Q: What does r2SCAN give for Gd6OsO12 [R-3]?
A: The mean phonon frequency is 307 cm-1, the Debye temperature of the mean phonon frequency is 588 K, the widest phonon gap is 17 cm-1, the zero point energy is 57.0 meV/atom and the isochoric specific heat at 298 K is 0.290 J/(g K).

Task: estimate the r2SCAN result for NbGe2 [P6222].
Answer: mean phonon frequency (Nb) 187 cm-1 and mean phonon frequency (Ge) 174 cm-1

Task: estimate the r2SCAN+rVV10 result for rubidium guanidinate [Pnma].
Answer: mean phonon frequency (Rb) 79 cm-1, mean phonon frequency (C) 954 cm-1, mean phonon frequency (N) 583 cm-1 and mean phonon frequency (H) 1720 cm-1

Task: estimate the r2SCAN result for Ga2Ti7O6 [C2/m].
Answer: mean phonon frequency 325 cm-1, Debye temperature of the mean phonon frequency 623 K, widest phonon gap 23 cm-1, zero point energy 60.4 meV/atom and isochoric specific heat at 298 K 0.527 J/(g K)

Task: estimate the r2SCAN result for cubic Laves phase Ni2Hf.
Answer: mean phonon frequency (Hf) 99 cm-1 and mean phonon frequency (Ni) 200 cm-1

Task: estimate the r2SCAN result for ZnCd5O6 [C2/m].
Answer: mean phonon frequency 231 cm-1, Debye temperature of the mean phonon frequency 442 K, widest phonon gap 0 cm-1, zero point energy 42.9 meV/atom and isochoric specific heat at 298 K 0.366 J/(g K)

Task: estimate the r2SCAN+rVV10 result for zirconium molybdate [C2/m].
Answer: mean phonon frequency (Zr) 207 cm-1, mean phonon frequency (Mo) 295 cm-1 and mean phonon frequency (O) 430 cm-1

Q: What does r2SCAN give for Ba2O(SO4) [C2/m]?
A: The mean phonon frequency (Ba) is 101 cm-1, the mean phonon frequency (S) is 666 cm-1 and the mean phonon frequency (O) is 443 cm-1.

Q: What does r2SCAN give for Sr2Te3O8 [C2/c]?
A: The mean phonon frequency (Sr) is 140 cm-1, the mean phonon frequency (Te) is 171 cm-1 and the mean phonon frequency (O) is 402 cm-1.

Task: estimate the r2SCAN result for Zn2Ag2TeO6 [C2/m].
Answer: mean phonon frequency (Ag) 103 cm-1, mean phonon frequency (Zn) 172 cm-1, mean phonon frequency (Te) 249 cm-1 and mean phonon frequency (O) 449 cm-1

Task: estimate the r2SCAN result for lanthanum pentaphosphate [P2_1/c].
Answer: mean phonon frequency (La) 135 cm-1, mean phonon frequency (P) 638 cm-1 and mean phonon frequency (O) 526 cm-1

Task: estimate the r2SCAN result for potassium magnesium carbonate [R-3m].
Answer: mean phonon frequency (K) 153 cm-1, mean phonon frequency (Mg) 297 cm-1, mean phonon frequency (C) 1007 cm-1 and mean phonon frequency (O) 495 cm-1

Task: estimate the r2SCAN+U result for manganese orthostannate [Imma].
Answer: mean phonon frequency (Mn) 196 cm-1, mean phonon frequency (Sn) 206 cm-1 and mean phonon frequency (O) 424 cm-1

Task: estimate the r2SCAN result for Ca3Hf2ZrN6 [C2/m].
Answer: mean phonon frequency (Ca) 250 cm-1, mean phonon frequency (Hf) 143 cm-1, mean phonon frequency (Zr) 205 cm-1 and mean phonon frequency (N) 461 cm-1

Q: What does r2SCAN+U give for GaFeZnO4 [Imma]?
A: The mean phonon frequency (Zn) is 187 cm-1, the mean phonon frequency (Fe) is 257 cm-1, the mean phonon frequency (Ga) is 232 cm-1 and the mean phonon frequency (O) is 461 cm-1.

Task: estimate the r2SCAN result for NiBaGe [Pnma].
Answer: mean phonon frequency (Ba) 73 cm-1, mean phonon frequency (Ni) 179 cm-1 and mean phonon frequency (Ge) 151 cm-1